Calculated properties

compound, space group, method, result
MgTiPd2Ga2, "P-3m1, trigonal", r2SCAN, partial DOS of Ti 3d states at E_F per eV and Ti atom 1.80; partial DOS of Pd 4d states at E_F per eV and Pd atom 0.30; partial DOS of Ga 4s states at E_F per eV and Ga atom 0.031; partial DOS of Ga 4p states at E_F per eV and Ga atom 0.44
Fe2AlSi, "Fm-3m, cubic", r2SCAN, partial DOS of Fe 3d states at E_F per eV and Fe atom 1.10; partial DOS of Al 3p states at E_F per eV and Al atom 0.10; partial DOS of Si 3p states at E_F per eV and Si atom 0.082
Sr2Cu3InGe4, P-4m2, r2SCAN, partial DOS of Sr 4d states at E_F per eV and Sr atom 0.23; partial DOS of Cu 3d states at E_F per eV and Cu atom 0.14; partial DOS of In 5s states at E_F per eV and In atom 0.010; partial DOS of In 5p states at E_F per eV and In atom 0.11; partial DOS of Ge 4s states at E_F per eV and Ge atom 0.029; partial DOS of Ge 4p states at E_F per eV and Ge atom 0.43
TiPdCu2Zn, "P21/m, monoclinic", r2SCAN, partial DOS of Ti 3d states at E_F per eV and Ti atom 1.46; partial DOS of Pd 4d states at E_F per eV and Pd atom 0.17; partial DOS of Cu 3d states at E_F per eV and Cu atom 0.11; partial DOS of Zn 3d states at E_F per eV and Zn atom 0.016
La2RhZn6, "P-3m1, trigonal", r2SCAN, partial DOS of La 5d states at E_F per eV and La atom 1.31; partial DOS of La 4f states at E_F per eV and La atom 0.12; partial DOS of Rh 4d states at E_F per eV and Rh atom 0.43; partial DOS of Zn 3d states at E_F per eV and Zn atom 0.012
SrNiBi2, "C2/m, monoclinic", r²SCAN+rVV10, partial DOS of Sr 4d states at E_F per eV and Sr atom 0.39; partial DOS of Ni 3d states at E_F per eV and Ni atom 0.80; partial DOS of Bi 6s states at E_F per eV and Bi atom 0.021; partial DOS of Bi 6p states at E_F per eV and Bi atom 0.51
Sr2MnCrO6, P4/mmm, r²SCAN+U, partial DOS of Sr 4d states at E_F per eV and Sr atom 0.043; partial DOS of Mn 3d states at E_F per eV and Mn atom 0.012; partial DOS of Cr 3d states at E_F per eV and Cr atom 1.18; partial DOS of O 2p states at E_F per eV and O atom 0.20
copper(I) phosphate, "I-42m, tetragonal", r2SCAN, partial DOS of Cu 3d states at E_F per eV and Cu atom 0.20; partial DOS of P 3p states at E_F per eV and P atom 0.002; partial DOS of O 2p states at E_F per eV and O atom 0.031
HfCuZn11, C2/m, r2SCAN, partial DOS of Hf 5d states at E_F per eV and Hf atom 0.73; partial DOS of Cu 3d states at E_F per eV and Cu atom 0.048; partial DOS of Zn 3d states at E_F per eV and Zn atom 0.006
Pd4Ag3Sb, "I4/mmm, tetragonal", r2SCAN, partial DOS of Pd 4d states at E_F per eV and Pd atom 0.26; partial DOS of Ag 4d states at E_F per eV and Ag atom 0.055; partial DOS of Sb 5s states at E_F per eV and Sb atom 0.083; partial DOS of Sb 5p states at E_F per eV and Sb atom 0.54
HfZr2NiCu2In3, "Amm2, orthorhombic", r2SCAN, partial DOS of Hf 5d states at E_F per eV and Hf atom 0.70; partial DOS of Zr 4d states at E_F per eV and Zr atom 0.86; partial DOS of Ni 3d states at E_F per eV and Ni atom 0.22; partial DOS of Cu 3d states at E_F per eV and Cu atom 0.15; partial DOS of In 5s states at E_F per eV and In atom 0.008; partial DOS of In 5p states at E_F per eV and In atom 0.17
ScHf2Rh5, "Pbam, orthorhombic", r2SCAN, partial DOS of Sc 3d states at E_F per eV and Sc atom 0.18; partial DOS of Hf 5d states at E_F per eV and Hf atom 0.32; partial DOS of Rh 4d states at E_F per eV and Rh atom 0.71
Mg3Cu4Ga2, "C2/m, monoclinic", r2SCAN, partial DOS of Cu 3d states at E_F per eV and Cu atom 0.065; partial DOS of Ga 4s states at E_F per eV and Ga atom 0.051; partial DOS of Ga 4p states at E_F per eV and Ga atom 0.40
La3RhIr, C2/m, r2SCAN, partial DOS of La 5d states at E_F per eV and La atom 0.63; partial DOS of La 4f states at E_F per eV and La atom 0.056; partial DOS of Rh 4d states at E_F per eV and Rh atom 0.13; partial DOS of Ir 5d states at E_F per eV and Ir atom 0.15
V3Pd5, Cmmm, r2SCAN, partial DOS of V 3d states at E_F per eV and V atom 1.62; partial DOS of Pd 4d states at E_F per eV and Pd atom 0.43
VNi9Sb2, P4/mmm, r2SCAN, partial DOS of V 3d states at E_F per eV and V atom 0.85; partial DOS of Ni 3d states at E_F per eV and Ni atom 0.55; partial DOS of Sb 5s states at E_F per eV and Sb atom 0.017; partial DOS of Sb 5p states at E_F per eV and Sb atom 0.44
Ba2CuMgNi2F14, "P-1, triclinic", r²SCAN+U, partial DOS of Ba 5d states at E_F per eV and Ba atom 0.010; partial DOS of Cu 3d states at E_F per eV and Cu atom 0.41; partial DOS of Ni 3d states at E_F per eV and Ni atom 0.66; partial DOS of F 2p states at E_F per eV and F atom 0.15
Mg5IrPt4, "P4/mmm, tetragonal", r2SCAN, partial DOS of Ir 5d states at E_F per eV and Ir atom 0.33; partial DOS of Pt 5d states at E_F per eV and Pt atom 0.26
LaScGe2, "Pnma, orthorhombic", r2SCAN, partial DOS of La 5d states at E_F per eV and La atom 0.53; partial DOS of La 4f states at E_F per eV and La atom 0.098; partial DOS of Sc 3d states at E_F per eV and Sc atom 1.13; partial DOS of Ge 4s states at E_F per eV and Ge atom 0.019; partial DOS of Ge 4p states at E_F per eV and Ge atom 0.22
ordered TaW2.5Mo2.5, "C2/m, monoclinic", r2SCAN, partial DOS of Ta 5d states at E_F per eV and Ta atom 0.30; partial DOS of W 5d states at E_F per eV and W atom 0.34; partial DOS of Mo 4d states at E_F per eV and Mo atom 0.37
Ta3W2Mo, "P4/mmm, tetragonal", r2SCAN, partial DOS of Ta 5d states at E_F per eV and Ta atom 0.47; partial DOS of W 5d states at E_F per eV and W atom 0.76; partial DOS of Mo 4d states at E_F per eV and Mo atom 0.70
Ta4Nb3Co6, "R-3m, rhombohedral", r2SCAN, partial DOS of Ta 5d states at E_F per eV and Ta atom 0.73; partial DOS of Nb 4d states at E_F per eV and Nb atom 0.89; partial DOS of Co 3d states at E_F per eV and Co atom 0.77
ordered Mg2In0.5Ga2.5, "P4/mmm, tetragonal", r2SCAN, partial DOS of In 5s states at E_F per eV and In atom 0.17; partial DOS of In 5p states at E_F per eV and In atom 0.19; partial DOS of Ga 4s states at E_F per eV and Ga atom 0.096; partial DOS of Ga 4p states at E_F per eV and Ga atom 0.40
Ti5RuPd4, "P4/mmm, tetragonal", r2SCAN, partial DOS of Ti 3d states at E_F per eV and Ti atom 1.06; partial DOS of Ru 4d states at E_F per eV and Ru atom 0.21; partial DOS of Pd 4d states at E_F per eV and Pd atom 0.32